Task: estimate the CHGNet 0.3.0 (machine-learned potential) result for tetragonal Ac2CrAlO6 (space group P4/mmm, #123) (remark: not the ground state; without LO-TO splitting).
Answer: maximum zone-center phonon frequency (no LO-TO splitting) 650 cm^-1

Task: estimate the DFT (PBEsol) result for orthorhombic RbKMg2BiSb (space group Aem2, #39).
Answer: CBM effective mass 0.10 m_e

Q: What does r2SCAN+rVV10 give for trigonal Zr3PtS6Se2 (space group P3m1, #156)?
A: The formation energy is -1.5 eV per atom.

Q: What does DFT (r2SCAN) give for trigonal Hg3Zn3Se4Te2 (space group P3m1, #156) ((0001) in-plane biaxial strain of +2%)?
A: The εzz (z normal to the (0001) plane) is -1.489 %.

Task: estimate the LAK result for cubic Nb6PdGa (space group Pm-3, #200).
Answer: electronic density of states near the Fermi level (within about 0.2 eV) 1.415 states/eV per atom

Task: estimate the DFT (PBEsol) result for orthorhombic Fe2CoB2 (space group Immm, #71).
Answer: electronic density of states near the Fermi level (within about 0.2 eV) 0.764 states/eV per atom, DOS spin polarization near EF -23.53 %, maximum site-projected spin moment 1.667 μ_B, MAE (positive for easy axis) -0.053 meV per atom, MAE density (easy axis if positive) -1.018 MJ/m³ and mL (most magnetic element) 0.033 μ_B

Task: estimate the DFT (r2SCAN) result for tetragonal TaAg2Al5 (space group I4/mmm, #139).
Answer: volume per atom 16 Å³ per atom

Task: estimate the hybrid DFT (HSE06) result for tetragonal Ni8Mg (space group I4/mmm, #139) (fixed Ni8Al cell).
Answer: calculated bandgap 0.0 eV

Q: What does DFT (r2SCAN) give for orthorhombic Pb4TiRuO8 (space group Cmmm, #65)?
A: The volume per atom is 14 Å³ per atom.

Task: estimate the DFT (PBEsol) result for MnFeF6 (space group R-3) (remark: not the ground state).
Answer: c13 7.46 GPa, c33 75.82 GPa, c44 19.78 GPa, maximum site-projected spin moment 3.630 μ_B, Voigt-Reuss-Hill Poisson ratio ν_VRH -0.068 and aggregate compressional wave velocity VP 3.686 km/s

Task: estimate the r2SCAN+rVV10 result for PbAt2 (space group P63mc).
Answer: orientationally averaged effective hole mass (harmonic average) 0.563 m_e

Q: What does DFT (r2SCAN) give for orthorhombic tantalum(V) nitride (space group Cmcm, #63) (ε_[001] = +1.5%, uniaxial)?
A: The calculated direct band gap is 1.827 eV.

Task: estimate the PET-OMat-S (machine-learned potential) result for Co3AuSn6 (space group R-3m).
Answer: volume per atom 20 Å³ per atom

Q: What does PET-MAD-S 1.6 (machine-learned potential) give for In7P2AsSb4 (space group R3m)?
A: The volume per atom is 31 Å³ per atom.

Q: What does PET-OMat-S (machine-learned potential) give for rhombohedral Hg7S5SeTe (space group R3m, #160)?
A: The K0 is 44 GPa.

Q: What does DFT (LDA) give for Ag3In (space group I4/mmm) (+0.8% uniaxial strain along [001])?
A: The electronic density of states near the Fermi level (within about 0.2 eV) is 0.303 states/eV per atom and the mean Fermi velocity ⟨vF⟩ is 12.25 10⁵ m/s.